Calculated properties

| compound | system | method | result |
|---|---|---|---|
| gaseous AlMe2(hfac)⁺ | doublet, cation of: (hexafluoroacetylacetonato)dimethylaluminium | ωB97X-D3(BJ) | highest Hirshfeld-integrated spin density on a single methyl ligand 0.70; Hirshfeld spin population on the hexafluoroacetylacetonato ligand 0.04 |
| gaseous AlMe2F⁺ | doublet, cation of: fluorodimethylaluminium | ωB97X-D3(BJ) | highest Hirshfeld-integrated spin density on a single methyl ligand 0.69; Hirshfeld atomic spin population of fluorine 0.01 |
| gaseous InMe2(vinyl)⁺ | doublet, cation of: dimethyl(vinyl)indium | ωB97X-D3(BJ) | highest Hirshfeld-integrated spin density on a single methyl ligand 0.78; Hirshfeld spin population of the vinyl group 0.03 |
| gaseous GeMe3F⁺ | doublet, cation of: fluorotrimethylgermane | ωB97X-D3(BJ) | highest Hirshfeld-integrated spin density on a single methyl ligand 0.68; Hirshfeld atomic spin population of fluorine 0.04 |
| gaseous AlMe3(PH3)⁺ | doublet, cation of: trimethyl(phosphine)aluminium | ωB97X-D3(BJ) | highest Hirshfeld-integrated spin density on a single methyl ligand 0.76; phosphine ligand Hirshfeld spin population 0.01 |
| gaseous SiMe2(OMe) | name: methoxodimethylsilicon | ωB97X-D3(BJ) | highest Hirshfeld-integrated spin density on a single methyl ligand 0.10; Hirshfeld ρ_spin(OCH₃) 0.10 |